DFT results

ωB97M-V/SMD//B3LYP-D4 gives aqueous Ti-O scission with OH⁻ as the etching species (Ti(OH)₃-OTi(OH)₃ cluster for TiO₂) (with 1 more explicit water and 1 M etchant, by hydrolysis) (remark: this method missed its lab check; the metal has fewer neighbors than in many solids, so may react far more easily than its film; the metal may hold too few waters; with so few waters the barrier may be far off; ωB97M-V's barriers on metals are below measured ones; forms with a further bridge, which can be much lower, were left out) a gas-phase electronic part of the Gibbs energy barrier at 25 °C of 24.4 kJ/mol, a continuum solvation part of the Gibbs energy barrier at 25 °C of 13.1 kJ/mol, a zero-point part of the Gibbs energy barrier at 25 °C of -7.6 kJ/mol, a thermal enthalpy part of the Gibbs energy barrier at 25 °C of -0.9 kJ/mol and an entropic (-TΔS) part of the Gibbs energy barrier at 25 °C of -0.1 kJ/mol.
ωB97M-V/SMD//B3LYP-D4 gives the Si(OH)₃-NHSiH₃ + H2O reaction in aqueous solution (Si–N cleavage, silicon nitride cluster model) (associative route in pure H₂O, 6 explicit waters in addition to the reactants) (remark: this method missed its lab check; ωB97M-V's Si-N barriers are far below those from measured etch rates) a gas-phase electronic part of the Gibbs energy barrier at 25 °C of -12.2 kJ/mol, a continuum solvation part of the Gibbs energy barrier at 25 °C of 18.9 kJ/mol, a zero-point part of the Gibbs energy barrier at 25 °C of 11.5 kJ/mol, a thermal enthalpy part of the Gibbs energy barrier at 25 °C of -4.3 kJ/mol and an entropic (-TΔS) part of the Gibbs energy barrier at 25 °C of 57.2 kJ/mol.